Calculated properties

When Hf8O13 (R-3) (+1.6% biaxial strain in the (10-10) plane) is calculated with DFT-LDA (remark: doubtful), the hole mass (harmonic mean over directions) is 0.756 m_e. We ran r²SCAN on Hf2O8SiSn (Pmmm) and found that its hole mass (harmonic mean over directions) is 2.155 m_e. We ran r2SCAN+D3(BJ) on Se (P3_121) (+1% uniaxial strain along [11-20]) (remark: doubtful: it relaxed to a cell whose proportions differ from the given one's by over 8%) and found that its hole mass (harmonic mean over directions) is 0.383 m_e, its energy relative to the unstrained cell is -0.003 meV/atom and its uniaxial stress, positive in tension is 0.100 GPa. As measured, unstrained Se (trigonal, P3121) has a hole mass of 1.4 m_e (density-of-states). When O5SnW (Pm) is calculated with GGA-PBE (remark: doubtful), the hole mass (harmonic mean over directions) is 2.179 m_e. When 4H-Si (P63/mmc) (+1% biaxial strain in the (11-20) plane) is calculated with GFN1-xTB (tight binding), the hole mass (harmonic mean over directions) is 0.405 m_e, the energy relative to the unstrained cell is 2.296 meV/atom and the mean in-plane stress, positive in tension is 1.649 GPa. As measured, unstrained Si (phase not stated) has a hole mass of 0.16 m_e (smallest effective mass). When CdPbSSe (R3m) (+0.5% biaxial strain in the (11-20) plane) is calculated with GGA-PBEsol, the hole mass (harmonic mean over directions) is 0.416 m_e, the energy relative to the unstrained cell is 0.278 meV/atom and the mean in-plane stress, positive in tension is 0.473 GPa. When Hf2N2O (Cc) is calculated with GGA-PBEsol, the hole mass (harmonic mean over directions) is 1.017 m_e. When Ba2ZrTiO6 (Amm2) (-3% biaxial strain in the (001) plane) is calculated with GGA-PBEsol, the hole mass (harmonic mean over directions) is 1.425 m_e and the mean in-plane stress, positive in tension is -10.43 GPa. We ran AM05 on MoO12W3 (P4) (-2.4% biaxial strain in the (100) plane) (remark: doubtful) and found that its hole mass (harmonic mean over directions) is 1.716 m_e. We ran GGA-PBE on HgS2Zn (P6_3mc) (+0.75% uniaxial strain along [1-100]) and found that its hole mass (harmonic mean over directions) is 0.156 m_e, its energy relative to the unstrained cell is 0.209 meV/atom and its uniaxial stress, positive in tension is 0.428 GPa. When AlBP2 (P3m1) (+2% biaxial strain in the (0001) plane, other dimensions held) is calculated with GGA-PBEsol, the hole mass (harmonic mean over directions) is 0.423 m_e, the energy relative to the unstrained cell is 9.365 meV/atom and the mean in-plane stress, positive in tension is 4.612 GPa. When GeS2 (Ibam) (+2.4% biaxial strain in the (001) plane, other dimensions held) is calculated with SCAN, the hole mass (harmonic mean over directions) is 2.098 m_e. When ScIn3O6 (P-3m1) is calculated with r2SCAN+rVV10 (remark: doubtful), the hole mass (harmonic mean over directions) is 2.278 m_e. When Be3S4Se2Zn3 (Cm) (-0.5% uniaxial strain along [001]) is calculated with GLLB-SC, the hole mass (harmonic mean over directions) is 0.473 m_e. When Cd3MgSn2O8 (Pm) (-2% biaxial strain in the (100) plane) is calculated with PW91 (remark: doubtful), the hole mass (harmonic mean over directions) is 2.719 m_e. When Al4As3P (Pmm2) is calculated with PBEsol+D3(BJ) (remark: doubtful), the hole mass (harmonic mean over directions) is 0.283 m_e. We ran GLLB-SC on a 2D form of S2W (+0.5% biaxial strain in its plane) and found that its hole mass (harmonic mean over directions) is 0.397 m_e. When SSe7W4 (Pm) (-0.5% biaxial strain in the (001) plane) is calculated with GFN1-xTB (tight binding), the hole mass (harmonic mean over directions) is 0.840 m_e, the energy relative to the unstrained cell is 0.596 meV/atom and the mean in-plane stress, positive in tension is -1.050 GPa. We ran RPBE on Hf2O9SnSr3 (P4/mmm) (+1.8% shear strain between [110] and [001]) and found that its hole mass (harmonic mean over directions) is 1.384 m_e. When NaNbO3 (R3c) (+1.5% uniaxial strain along [0001], other dimensions held) is calculated with GGA-PBE (remark: doubtful), the hole mass (harmonic mean over directions) is 2.722 m_e. When CdO4Sn2Zn (P4mm) is calculated with PBE+D3(BJ) (remark: doubtful), the hole mass (harmonic mean over directions) is 0.875 m_e. We ran r²SCAN on In2AlPAs2 (Imm2) (+4.5% shear strain between [010] and [001]) and found that its hole mass (harmonic mean over directions) is 0.178 m_e, its energy relative to the unstrained cell is 7.565 meV/atom and its shear stress is 2.111 GPa. When Ga3AlO6 (R3) (+1.2% uniaxial strain along [11-20]) is calculated with GGA-PBEsol (remark: doubtful), the hole mass (harmonic mean over directions) is 1.454 m_e. When InMg2O6V (Cc) is calculated with r²SCAN (remark: doubtful), the hole mass (harmonic mean over directions) is 2.443 m_e. We ran r²SCAN on O6ScY3 (P3m1) and found that its hole mass (harmonic mean over directions) is 1.044 m_e. We ran GGA-PBE on KLiO6Ta2 (Cmmm) (remark: doubtful) and found that its hole mass (harmonic mean over directions) is 1.604 m_e. When a 2D form of GaIn3SSe3 (+2.4% biaxial strain in its plane) is calculated with GLLB-SC, the hole mass (harmonic mean over directions) is 2.704 m_e. We ran AM05 on Cs2NbO6Ta (P4/mmm) (remark: doubtful) and found that its hole mass (harmonic mean over directions) is 0.577 m_e. When rhombohedral perovskite KNbO3 is calculated with DFT-LDA (remark: doubtful: the result may have an error that comes from the set-up or the analysis), the hole mass (harmonic mean over directions) is 1.432 m_e. When MgSe2Zn (Cm) is calculated with GGA-PBEsol, the hole mass (harmonic mean over directions) is 0.364 m_e. When LaNa2O4Y (C2/m) (-3% uniaxial strain along [100]) is calculated with r²SCAN, the hole mass (harmonic mean over directions) is 1.515 m_e, the energy relative to the unstrained cell is 3.969 meV/atom and the uniaxial stress, positive in tension is -2.783 GPa. We ran GGA-PBE on Cs2Ge3O9Ti (P6_3/m) and found that its hole mass (harmonic mean over directions) is 3.621 m_e.